Calculated properties

formula; space group; case; theory; remark; result
Sc2BC2; I4/mmm; -; WC; -; theoretical band gap 0.00 eV
SnGeSi2O8; Pm; (100) biaxial strain, ε∥ = -2.25%, ε⊥ = 0; DFT (r2SCAN); -; "energy relative to the unstrained cell 20.93 meV/atom; mean in-plane stress, positive in tension -16.21 GPa"
Hg6HfMg; P-6m2; -; DFT (PBEsol); -; density of states within about 0.2 eV of the Fermi level 0.497 states/eV per atom
K2MgFeF6; C2/m; -; DFT (PBE); -; "lattice constant a 11.32 Å; lattice constant b 3.217 Å; lattice constant c 7.767 Å; density 3.199 g/cm³; mean distance to the nearest neighbour 2.188 Å; β of the conventional cell 90.69 °"
Bi2Te2Se; -; 2D form, strained +2% along both in-plane axes; DFT (PBEsol); -; lowest optical phonon at the zone centre (negative if imaginary) 35.24 cm⁻¹
GaIn3Te2Se2; -; 2D form, uniaxial strain of +2% in the sheet plane, transverse to the shortest primitive vector; PET-OMAD-S (machine-learned potential); -; "energy relative to the unstrained cell 1.858 meV/atom; uniaxial stress, positive in tension 0.825 N/m"
Ga6TeSe2S3; -; 2D form, uniaxial strain εxx = +1.6%, x ∥ shortest lattice vector; HSE06@PBE; -; theoretical smallest direct gap 2.607 eV
GeSi4C4Sn; P3m1; at 2 GPa; r2SCAN+rVV10; doubtful; density of states within about 0.2 eV of the Fermi level 0.163 states/eV per atom